HSE06 hybrid DFT run on NiAlGe (F-43m), under 16 GPa pressure finished: lowest Γ-point phonon frequency excluding acoustic modes (imaginary reported as negative) = 256.4 cm^-1
GGA-PBEsol run on Cd3Se2Te (P3m1) finished: lowest Γ-point phonon frequency excluding acoustic modes (imaginary reported as negative) = 18.85 cm^-1